Calculated properties

Cu diffusion along the Σ5 (001) twist grain boundary in fcc Rh; RPBE (remark: the same calculation in r2SCAN missed its lab check; may depend on the cell's width); energy of interstitial or interstitialcy Cu above the most favourable Cu configuration there: 1.13 eV